DFT results

wurtzite AlN, Bi atom occupying an Al lattice site, in the q = +2 charge state
functional: PBEsol
remark: from a small supercell, whose images affect the defect strongly
interatomic separation r(Bi-N) for the 3 N atoms closest to Bi: 2.09 angstrom
Bi–N stretching force constant for the 3 nearest N neighbors: 14.5 eV/Å²
Bi–N distance (4th nearest N atom): 2.12 angstrom
Bi–N stretching force constant for the 4th nearest N atom: 12.2 eV/Å²